Computed values

Compound; Space group; Functional; me* [m_0]
rhombohedral KNpS2; R-3m; r2SCAN+rVV10; 0.44
monoclinic Ba2VS4; P21/m; r2SCAN+rVV10; 3.70